| crystal | symmetry | theory | volume [Å³ per atom] |
|---|---|---|---|
| Ti3GeO8 | Cmmm | r2SCAN+rVV10 | 10.1 |